1. As1 La1 P1 Ru2 in I4mm: DFT-PBEsol density of states N(E) averaged over approximately EF ± 0.2 eV 0.510 states/eV per atom, Hill shear modulus 67.70 GPa, E_Hill 169.8 GPa, C11 280.6 GPa, C12 117.8 GPa, C13 85.24 GPa
2. Pd1 Pt1 Sb2 Sr2 in Pc: MACE-MPA-0 (machine-learned potential) cell volume per atom 28 Å3/atom